Formula  Space group  System  Method  Result
sodium titanium arsenide (Na2TiAs2)  No. 72  -  r2SCAN+rVV10  bulk modulus 32 GPa
magnesium rhodium vanadium oxide (Mg2RhV3O8)  No. 166  (02-21) facet  r2SCAN  adsorption energy of whole CH4 in r2SCAN -0.34 eV